Computed values

At the r²SCAN level, LaMnN3 (space group P-1) shows a first-order pressure coefficient of the electronic gap of -29.9 meV/GPa, a theoretical volumetric deformation potential of the energy gap of 2.69 eV, a theoretical change in the smallest direct energy gap per unit volumetric strain of 2.39 eV, a d ln M/d ln V of 1.07 and a bulk modulus of 90.1 GPa.